Q: What does HSE06+D3(BJ)//r²SCAN+rVV10 give for a Nb monomer on bare MgO(100) (unreacted on the surface) (remark: the same calculation in r2SCAN+rVV10 missed its lab check)?
A: The binding energy against the free atom (positive if bound) is 1.82 eV.